Within HSE06, the (100) surface of PtSiS [Pca2$_1$] (5.8 Å thick layer) is found to have an electron affinity of 4.0 eV.
Within PBEsol, vanadium incorporated on the Ni sublattice in tetrataenite (NiFe) (12.5% V-doped) (remark: doubtful) is found to have a density of states within about 0.4 eV of the Fermi level of 0.944 states/eV per atom, a spin polarisation near the Fermi level of -22.79 %, a net spin moment of the cell of 21.48 μB and a largest spin moment on one atom of 2.376 μB.
A neutral C interstitial in Hf2Pd9Bi [P4/mmm] (24-atom cell) was studied in TM, where its density of states within about 0.4 eV of the Fermi level equals 0.421 states/eV per atom.
Within PBEsol, the barium zirconium lead oxide Ba$_3$Zr$_2$PbO$_9$ [P$\bar{3}$m1] is found to have a bulk modulus of 149 GPa.
An In$_\text{Sn}$ center (9-fold site) in La-Rh-Sn compound LaRh$_6$Sn$_4$ [P$\bar{6}$m2] (1 in every 12 substituted) was studied in MS-B86bl, where its density of states within about 0.4 eV of the Fermi level equals 0.501 states/eV per atom.
Within MS-B86bl, a neutral O vacancy (next to 1 Sc and 1 Zr) in Ba3ScZr2O9 [P-3m1] (30-atom cell, from the pure elements) (remark: doubtful: it includes the strain energy of another functional's geometry) is found to have a formation energy of 0.0 eV.
Within PBEsol, a (311)-oriented slab of lithium oxide Li$_2$O (thickness of about 14 Å, with substitution of the outermost Li by Na) is found to have a calculated smallest direct gap of 1.662 eV.
Within r2SCAN, the (11$\bar{2}$0) surface of HfNbCN [P3m1] (7.8 Å thick layer) is found to have a work function of 4.0 eV.